DFT results

formula	symmetry	functional	remark	result
Ni4Pd5Au3	P4/mmm	r²SCAN	the magnetic order is undecided	site magnetic moment (max.) 0.90 Bohr magnetons; J$_{s}$ 0.28 T; absolute value of the spin polarization at E$_{F}$ 43 %; min(E$_{non}$-FM) − E$_{FM}$ 1 meV per magnetic atom
Fe$_{3}$Sc$_{3}$Si$_{2}$B	P-62m	r²SCAN	-	site magnetic moment (max.) 2.62 Bohr magnetons; J$_{s}$ 0.00 T; absolute value of the spin polarization at E$_{F}$ 0.00 %; min(E$_{non}$-FM) − E$_{FM}$ -6 meV per magnetic atom
Tl4BaCu3O6	C2/m	r2SCAN+U+rVV10	the magnetic order is undecided	site magnetic moment (max.) 0.59 Bohr magnetons; J$_{s}$ 0.00 T; min(E$_{non}$-FM) − E$_{FM}$ -117 meV per magnetic atom
In$_{5}$Y$_{3}$S$_{12}$	P2/c	r²SCAN	-	site magnetic moment (max.) 0.31 Bohr magnetons; J$_{s}$ 0.00 T; min(E$_{non}$-FM) − E$_{FM}$ -92 meV per magnetic atom